Calculated properties

compound  method  remark  ΔE<sub>v</sub> (bottom layer relative to the top layer) [eV]
1L-antimonene/1L-HgI<sub>2</sub>  r2SCAN+rVV10 with HSE06 band edges  this method failed a lab check: barrier for holes  -1.46
WSi2N4 on Mo0.75W0.25Se2  r2SCAN+rVV10 with HSE06 band edges  this method failed a lab check: barrier for holes  0.195
1L-CaI<sub>2</sub>/1L-Bi<sub>2</sub>Te<sub>2</sub>Se  r2SCAN+rVV10 with HSE06 band edges  this method failed a lab check: barrier for holes  1.46
1L-Cu<sub>2</sub>WS<sub>4</sub>/1L-PtSe<sub>2</sub>  r2SCAN+rVV10 with HSE06 band edges  this method failed a lab check: barrier for holes  0.465
1L-MoSe<sub>2</sub>/1L-TiNBr  r2SCAN+rVV10 with HSE06 band edges  unreliable, as it has next to no gap; this method failed a lab check: barrier for holes  -1.34
PtSe2 on MoSi2N4  r2SCAN+rVV10 with HSE06 band edges  this method failed a lab check: barrier for holes  -0.158
1L-CH/1L-ZrNI  r2SCAN+rVV10 with HSE06 band edges  this method failed a lab check: barrier for holes  7.09e-05
1L-ZrS<sub>3</sub>/1L-In2Se3-tet  r2SCAN+rVV10 with HSE06 band edges  this method failed a lab check: barrier for holes  1.11
GaS on GeH  r2SCAN+rVV10 with HSE06 band edges  this method failed a lab check: barrier for holes  1.70
1L-MoO<sub>3</sub>/1L-CdI<sub>2</sub>  r2SCAN+rVV10 with HSE06 band edges  unreliable, as it has next to no gap; this method failed a lab check: barrier for holes  2.55
MoSSe on MoSeTe  r2SCAN+rVV10 with HSE06 band edges  this method failed a lab check: barrier for holes  0.546
LaOBr on BiOI  r2SCAN+rVV10 with HSE06 band edges  this method failed a lab check: barrier for holes  1.11
1L-phosphorene/1L-ZrS<sub>3</sub>  r2SCAN+rVV10 with HSE06 band edges  this method failed a lab check: barrier for holes  -1.27
1L-GaSe/1L-WSTe  r2SCAN+rVV10 with HSE06 band edges  this method failed a lab check: barrier for holes  1.67
Mo0.25W0.75S2 on WS2  r2SCAN+rVV10 with HSE06 band edges  this method failed a lab check: barrier for holes  0.104
MoSTe on MoSi2N4  r2SCAN+rVV10 with HSE06 band edges  this method failed a lab check: barrier for holes  -1.27
1L-MgI<sub>2</sub>/1L-BiOI  r2SCAN+rVV10 with HSE06 band edges  this method failed a lab check: barrier for holes  -0.180
1L-TiNBr/1L-PtTeS  r2SCAN+rVV10 with HSE06 band edges  this method failed a lab check: barrier for holes  0.449
1L-PtSeTe/1L-W<sub>0.5</sub>Mo<sub>0.5</sub>Se<sub>2</sub>  r2SCAN+rVV10 with HSE06 band edges  this method failed a lab check: barrier for holes  -0.539
PdS2 on WS2  r2SCAN+rVV10 with HSE06 band edges  this method failed a lab check: barrier for holes  0.360
1L-AlOCl/1L-Bi<sub>2</sub>Se<sub>3</sub>  r2SCAN+rVV10 with HSE06 band edges  this method failed a lab check: barrier for holes  2.58
1L-W<sub>0.75</sub>Mo<sub>0.25</sub>Se<sub>2</sub>/1L-InSe  r2SCAN+rVV10 with HSE06 band edges  this method failed a lab check: barrier for holes  -1.09
WTe2 on PdSe2  r2SCAN+rVV10 with HSE06 band edges  this method failed a lab check: barrier for holes  -1.14
WTeS on WSe2  r2SCAN+rVV10 with HSE06 band edges  this method failed a lab check: barrier for holes  0.768
1L-PtSeS/1L-W<sub>0.5</sub>Mo<sub>0.5</sub>S<sub>2</sub>  r2SCAN+rVV10 with HSE06 band edges  this method failed a lab check: barrier for holes  0.649
1L-YOBr/1L-WS<sub>2</sub>  r2SCAN+rVV10 with HSE06 band edges  this method failed a lab check: barrier for holes  2.19
1L-In2Se3-oct/1L-GeS  r2SCAN+rVV10 with HSE06 band edges  unreliable, as it has next to no gap; this method failed a lab check: barrier for holes  1.14
1L-PtSeTe/1L-WSSe  r2SCAN+rVV10 with HSE06 band edges  this method failed a lab check: barrier for holes  -0.382
1L-CaI<sub>2</sub>/1L-GaGeTe  r2SCAN+rVV10 with HSE06 band edges  this method failed a lab check: barrier for holes  1.79
1L-BiOCl/1L-In2Se3-down  r2SCAN+rVV10 with HSE06 band edges  this method failed a lab check: barrier for holes  2.69
ZrSe2 on Sb2Te3  r2SCAN+rVV10 with HSE06 band edges  this method failed a lab check: barrier for holes  0.658
1L-MoSi<sub>2</sub>N<sub>4</sub>/1L-PbFI  r2SCAN+rVV10 with HSE06 band edges  this method failed a lab check: barrier for holes  -0.989